gas-phase dissociative electron attachment e⁻ + AlH(NEtMe2) → AlH⁻ + NEtMe2 | ωB97M-V//ωB97X-D3(BJ) (remark: not checked against measurements) | thermodynamic threshold energy at 0 K: 0.64 eV
gas-phase reaction e + VBr → V⁺ + Br + 2e | ωB97M-V//ωB97X-D3(BJ) (remark: not checked against measurements; includes a large, rough spin-orbit shift) | thermodynamic threshold energy at 0 K: 10.22 eV
gas-phase dissociative electron attachment e⁻ + TiCp(OMe) → Ti(OMe)⁻ + Cp | B2GP-PLYP-D3(BJ)//ωB97X-D3(BJ) (remark: not checked against measurements) | thermodynamic threshold energy at 0 K: 4.03 eV
gas-phase dissociative ionization e⁻ + RhCp(PMe3) → RhCp⁺ + PMe3 + 2 e⁻ | B2GP-PLYP-D3(BJ)//ωB97X-D3(BJ) (remark: not checked against measurements; a ground state's spin is unsure) | thermodynamic threshold energy at 0 K: 8.56 eV
the gas-phase dissociative electron attachment e⁻ + VH4 → VH3⁻ + H | ωB97M-V//ωB97X-D3(BJ) (remark: not checked against measurements) | thermodynamic threshold energy at 0 K: 0.09 eV
gas-phase ion-pair formation e⁻ + Si(allyl)F3 → SiF3⁻ + allyl⁺ + e⁻ | r2SCAN-D4//ωB97X-D3(BJ) (remark: not checked against measurements) | thermodynamic threshold energy at 0 K: 9.37 eV
gas-phase ion-pair formation e⁻ + LaEtCl2 → LaCl2⁺ + C2H5⁻ + e⁻ | r2SCAN-D4//ωB97X-D3(BJ) (remark: not checked against measurements) | thermodynamic threshold energy at 0 K: 8.87 eV
electron-attachment-induced fragmentation of vapor-phase SiHF$_2$I into SiHFI⁻ and neutral F | r2SCAN-D4//ωB97X-D3(BJ) (remark: not checked against measurements) | thermodynamic threshold energy at 0 K: 4.32 eV
gas-phase dissociative electron attachment e⁻ + InCl3(PMe3) → InCl2(PMe3)⁻ + Cl | PBE0-D3(BJ)//ωB97X-D3(BJ) (remark: not checked against measurements) | thermodynamic threshold energy at 0 K: 1.57 eV
reaction NH$_2$OH(g) + e⁻ → H$_2$NO(g) + H⁻(g), parent molecule: hydroxylamine | B2GP-PLYP-D3(BJ)//ωB97X-D3(BJ) (remark: not checked against measurements) | thermodynamic threshold energy at 0 K: 2.58 eV
polar dissociation of an isolated CF$_3$ molecule to CF$_2$⁺ and F⁻ by electron impact | r2SCAN-D4//ωB97X-D3(BJ) (remark: not checked against measurements) | thermodynamic threshold energy at 0 K: 11.71 eV
gas-phase ion-pair formation e⁻ + Nb(NtBu)F3 → NbF3⁻ + NtBu⁺ (rearranged) + e⁻ | PBE0-D3(BJ)//ωB97X-D3(BJ) (remark: not checked against measurements; a ground state's spin is unsure) | thermodynamic threshold energy at 0 K: 10.53 eV
gas-phase dissociative ionization e⁻ + BEtCl → BEt + Cl⁺ + 2 e⁻ | PBE0-D3(BJ)//ωB97X-D3(BJ) (remark: not checked against measurements) | thermodynamic threshold energy at 0 K: 17.39 eV
gas-phase ion-pair formation e⁻ + IrMeCl2 → IrMeCl⁺ + Cl⁻ + e⁻ | B2GP-PLYP-D3(BJ)//ωB97X-D3(BJ) (remark: not checked against measurements) | thermodynamic threshold energy at 0 K: 8.73 eV
gas-phase dissociative electron attachment e⁻ + SiCl2(OMe2) → SiCl(OMe2)⁻ (as loosely held pieces) + Cl | r2SCAN-D4//ωB97X-D3(BJ) (remark: not checked against measurements) | thermodynamic threshold energy at 0 K: 3.49 eV
the gas-phase dissociative ionization e⁻ + HfCpMe2 → HfCpMe⁺ + CH3 + 2 e⁻ | r2SCAN-D4//ωB97X-D3(BJ) (remark: not checked against measurements) | thermodynamic threshold energy at 0 K: 8.98 eV